First-principles data

Formula  Symmetry  Theory  Result  observed
spiroffite-type Co2Te3O8  -  r2SCAN+U shifted to the HSE06 gap  n (λ = 589 nm, E at 34° to a) 2.05; b-axis refractive index at 589 nm 2.07; refractive index n for 589 nm light polarised at 26° to the c axis 2.19  -
(CH3NH3)2NaRuBr6  C2/m  r2SCAN+rVV10 shifted to the HSE06 gap  RI at 589 nm (along c) 1.93; a-axis refractive index at 589 nm 2.12; b-axis refractive index at 589 nm 2.22  -
RbFeNbSe3  P21/m  r2SCAN shifted to the HSE06 gap  b-axis refractive index at 589 nm 2.76; n (λ = 589 nm, E at 8° to a) 2.84; n (λ = 589 nm, E nearly ⊥ ab) 2.97  -
Rb2Se5  P212121  r2SCAN+rVV10 shifted to the HSE06 gap  a-axis refractive index at 589 nm 2.96; b-axis refractive index at 589 nm 3.11; RI at 589 nm (along c) 2.97  -
Co3VSe2S2  Cmm2  r2SCAN shifted to the HSE06 gap  a-axis refractive index at 589 nm 4.18; b-axis refractive index at 589 nm 4.00; RI at 589 nm (along c) 4.30  -
Ba2(CN2)BrCl  Cm  r2SCAN+rVV10 shifted to the HSE06 gap  b-axis refractive index at 589 nm 1.74; refractive index n for 589 nm light polarised at 23° to the c axis 1.74; n (λ = 589 nm, E at 16° to a) 1.98  -
SrCoO3  C2221  r2SCAN+U shifted to the HSE06 gap  a-axis refractive index at 589 nm 3.00; b-axis refractive index at 589 nm 3.17; RI at 589 nm (along c) 3.39  -
Na5Er4Si4O16F  I-4  r2SCAN shifted to the HSE06 gap  refractive index at 589 nm (E ⊥ c) 1.71; RI at 589 nm (along c) 1.70  -
Na7US6  R3  r2SCAN shifted to the HSE06 gap  refractive index at 589 nm (E ⊥ c) 2.11; RI at 589 nm (along c) 2.08  -
Cs2TaAt6  I4/mmm  r2SCAN+rVV10 shifted to the HSE06 gap  refractive index at 589 nm (E ⊥ c) 2.66; RI at 589 nm (along c) 3.13  -
ZrSe2Cl12  Fdd2  r2SCAN+rVV10 shifted to the HSE06 gap  a-axis refractive index at 589 nm 2.17; b-axis refractive index at 589 nm 2.17; RI at 589 nm (along c) 2.21  -
C49H26  P1  r2SCAN+rVV10 shifted to the HSE06 gap  n (λ = 589 nm, E at 29° to a) 1.65; refractive index n for 589 nm light polarised at 16° to the c axis 2.47; RI (λ = 589 nm, close to the ac-plane normal) 3.07  -
C23H22O5  P1  r2SCAN+rVV10 shifted to the HSE06 gap  refractive index n for 589 nm light polarised at 36° to the c axis 1.57; n (λ = 589 nm, E at 54° to a) 1.93; principal refractive index at 589 nm (35° from b) 2.03  -
K2Bi2SnS6  C2/m  r2SCAN shifted to the HSE06 gap with spin–orbit coupling  refractive index n for 589 nm light polarised normal to (001) 2.71; b-axis refractive index at 589 nm 3.30; a-axis refractive index at 589 nm 3.31  -
UHSI  R3m  r2SCAN+rVV10 shifted to the HSE06 gap  refractive index at 589 nm (E ⊥ c) 2.79; RI at 589 nm (along c) 2.40  -
orthorhombic Li3AlF6  -  r2SCAN shifted to the HSE06 gap  a-axis refractive index at 589 nm 1.37; b-axis refractive index at 589 nm 1.37; RI at 589 nm (along c) 1.38  refractive index = 1.3714